First-principles data

Task: estimate the HSEsol result for TiSi₃C₄ (#8).
Answer: computed minimum vertical band gap 2.975 eV

Task: estimate the DFT (PBEsol) result for substitutional Hg on the Al site (Hg_Al) in MgZnGaAl₂ (#107) (1 of 10 replaced).
Answer: electronic density of states near the Fermi level (within about 0.4 eV) 0.243 states/eV per atom